Simulation summary

The neutral zinc vacancy (6-fold site) in Ba₂In₂Zn₃ (C2/m) (28-atom cell, from the pure elements) was studied in HSE06 hybrid DFT (remark: doubtful: it includes the strain energy of another functional's geometry), where its formation energy equals 0.50 eV. Within DFT (PBEsol), a neutral tungsten antisite on the molybdenum site (6-fold site) in ordered W₂.₅Mo₂.₅Ge₃ (P1) (32-atom cell, from the pure elements) is found to have a formation energy of 0.44 eV. The neutral cadmium vacancy in a sheet of CdSe₃Zn₂ (36-atom cell, from the pure elements) was studied in r2SCAN meta-GGA (remark: doubtful), where its formation energy equals 2.67 eV. Within PET-OMat-S (machine-learned potential), a neutral W vacancy in WNi2 (P6/mmm) (36-atom cell, Ni-rich) is found to have a formation energy of 2.90 eV. Within DFT (PBEsol), the neutral iodine vacancy (site 3 of 3) in I₅In₄Tl (R3̄m) (30-atom cell, from the pure elements) is found to have a formation energy of 2.65 eV. A neutral scandium antisite on the copper site in CuPdSc (Cmcm) (36-atom cell, from the pure elements) was studied in PET-OMat-S (machine-learned potential), where its formation energy equals -0.24 eV. Within TM, a neutral copper antisite on the cobalt site in Al₆CoCu (Pmmm) (32-atom cell, from the pure elements) (remark: doubtful: it includes the strain energy of another functional's geometry) is found to have a formation energy of 0.66 eV. A neutral nickel antisite on the manganese site in MnNi₂Zn (Fm3̄m) (32-atom cell, from the pure elements) was studied in SOGGA (remark: doubtful: it includes the strain energy of another functional's geometry), where its formation energy equals 0.19 eV. A neutral Ge vacancy (site 2 of 3) in La2NiAu3Ge4 (P-4m2) (30-atom cell, from the pure elements) was studied in GAM (remark: doubtful: it includes the strain energy of another functional's geometry), where its formation energy equals 0.03 eV. The neutral antimony vacancy in AsSbU (P4/nmm) (24-atom cell, from the pure elements) was studied in r2SCAN meta-GGA (remark: doubtful: it includes the strain energy of another functional's geometry), where its formation energy equals -0.01 eV. Within r2SCAN+SOC, a neutral copper antisite on the tin site (site 2 of 2) in Au₄CuSn₃ (P6̄m2) (32-atom cell, from the pure elements) (remark: doubtful: it includes the strain energy of another functional's geometry) is found to have a formation energy of 0.80 eV. Within r2SCAN meta-GGA, a neutral platinum antisite on the yttrium site in Ag₂PtY (I4/mmm) (36-atom cell, from the pure elements) is found to have a formation energy of 2.96 eV. A neutral Si vacancy (site 7 of 9) in Ge7Si9 (Cm) (48-atom cell, Ge-rich) was studied in PET-OMat-S (machine-learned potential), where its formation energy equals 3.45 eV. A neutral titanium interstitial in NTi₃ (R3̄c) (32-atom cell, Ti-rich) was studied in PET-MAD-S 1.6 (machine-learned potential), where its formation energy equals 4.24 eV. A neutral tin antisite on the germanium site (site 5 of 6) in ordered Sn₀.₂₅Ge₀.₇₅ (P3m1) (32-atom cell, Sn-rich) was studied in PET-OMat-S (machine-learned potential), where its formation energy equals 0.18 eV. The neutral platinum vacancy in BCaPt₃ (P6̄m2) (30-atom cell, from the pure elements) was studied in DFT-LDA (remark: doubtful: it includes the strain energy of another functional's geometry), where its formation energy equals 2.60 eV.